Calculated properties

formula; space group; system; experiment; functional; remark; result
Ag2HgZrTe4; I-42m; -; -; DFT (PBEsol); -; compression modulus 46 GPa
MgHgPb2As3P; P1; -; -; r2SCAN meta-GGA; -; mean atomic volume 28.9 A^3/atom
K2Li2TiSe4; C222; -; -; r2SCAN meta-GGA; -; calculated VBM–CBM gap 2.06 eV
pseudocubic Si3P4; P-43m; -1.5% biaxial strain in the (110) plane; -; PBEsol on HSE06 bands + SOC; doubtful; "directionally averaged electron mobility at 300 K 335.5 cm² V⁻¹ s⁻¹; directionally averaged electron mobility in the plane of the applied strain at T = 300 K 195.9 cm² V⁻¹ s⁻¹"
Ga6AlAs7; R3m; -; -; DFT (PBEsol); -; "softest optical mode frequency at q = 0 (negative if unstable) 33.90 cm-1; mean κ_lat (T = 300 K) 27.76 W/m-K; κ_L (⊥ c, 300 K) 30.18 W/m-K; κ_ph ∥ c at 300 K 22.91 W/m-K; lattice thermal conductivity (κ_xx + κ_yy + κ_zz)/3 at 300 K with one isotope per element 28.19 W/m-K"
Mg3Zr2Ru; P4/mmm; -; -; PET-OMat-S (machine-learned potential); -; E_f -0.15 eV atom⁻¹
ordered Sr1.5Ca0.5Li; P4/mmm; -; -; HSE06 hybrid DFT; -; compression modulus 13 GPa
SrAgLiSi2; I-4m2; -; -; r²SCAN+SOC; -; mean atomic volume 20.1 A^3/atom
orthorhombic Sb2S3; -; uniaxial strain ∥ [001]: -1%; unstrained Sb2S3 (orthorhombic, Pnma): band gap = 1.7 eV (300 K); r²SCAN+D3(BJ); -; calculated VBM–CBM gap 1.48 eV
Pt4GaSn; P4/mmm; -; -; r2SCAN meta-GGA; doubtful; DOS near E_F (about ±0.2 eV) 0.337 states/eV per atom
LaAlTe2; Pm; uniaxial strain ∥ [001]: -2.4%; -; evGW@r²SCAN; -; calculated minimum direct band gap 0.923 eV
Ca3Al2GaSi2TaO14; C2; -; -; SevenNet-0 (machine-learned potential); -; "S-wave velocity of the polycrystalline material 2.997 km s⁻¹; Debye temperature from elastic wave velocities 431.7 K"